crystal; symmetry; method; result
PtCu4Ga; P-3m1; r2SCAN; "interband ε2 (0.5 eV) 52; interband ε2 (0.75 eV) 40; interband ε2 (1 eV) 23; interband ε2 (1.25 eV) 17; interband ε2 (1.5 eV) 14; interband ε2 (2 eV) 8.6"
Ca1 Pd12; P6/mmm, #191; r2SCAN; "interband ε2 (0.5 eV) 81; interband ε2 (0.75 eV) 52; interband ε2 (1 eV) 40; interband ε2 (1.25 eV) 34; interband ε2 (1.5 eV) 27; interband ε2 (2 eV) 17"
Hf2TiInB; P4/mmm; r2SCAN; "interband ε2 (3 eV) 22; interband ε2 (5 eV) 8.2"
Al6 Ga3 Zn2; R-3m, #166; r2SCAN; "interband ε2 (3 eV) 6.3; interband ε2 (5 eV) 1.2"
Pt2Cu3Au2; C2/m; r2SCAN; "interband ε2 (3 eV) 10; interband ε2 (5 eV) 5.4"
Ag1 Ga4 Pt3 Y2; P-4m2, #115; r2SCAN; "interband ε2 (0.5 eV) 92; interband ε2 (0.75 eV) 61; interband ε2 (1 eV) 40; interband ε2 (1.25 eV) 29; interband ε2 (1.5 eV) 20; interband ε2 (2 eV) 11"
ordered Ba0.5Ca0.5Ge; Pnma, #62; r2SCAN; "interband ε2 (0.5 eV) 14; interband ε2 (0.75 eV) 18; interband ε2 (1 eV) 9.9; interband ε2 (1.25 eV) 8.4; interband ε2 (1.5 eV) 6.5; interband ε2 (2 eV) 12"
Ag1 Au2 Ca2 In3 Y1; Amm2, #38; r2SCAN; "interband ε2 (0.5 eV) 28; interband ε2 (0.75 eV) 24; interband ε2 (1 eV) 51; interband ε2 (1.25 eV) 35; interband ε2 (1.5 eV) 26; interband ε2 (2 eV) 17"
Ge1 Pd4; Cmmm, #65; r2SCAN; "interband ε2 (0.5 eV) 53; interband ε2 (0.75 eV) 25; interband ε2 (1 eV) 23; interband ε2 (1.25 eV) 25; interband ε2 (1.5 eV) 22; interband ε2 (2 eV) 17"
Au1 Ca1 Pd1 Sr1; Amm2, #38; r2SCAN; "interband ε2 (0.5 eV) 19; interband ε2 (0.75 eV) 26; interband ε2 (1 eV) 13; interband ε2 (1.25 eV) 16; interband ε2 (1.5 eV) 19; interband ε2 (2 eV) 15"
Ga1 Y3 Zn2; P4/mmm, #123; r2SCAN; "interband ε2 (0.5 eV) 14; interband ε2 (0.75 eV) 7.4; interband ε2 (1 eV) 14; interband ε2 (1.25 eV) 24; interband ε2 (1.5 eV) 30; interband ε2 (2 eV) 20"
Sc2IrAgGa4; Amm2; r2SCAN; "interband ε2 (3 eV) 14; interband ε2 (5 eV) 8.8"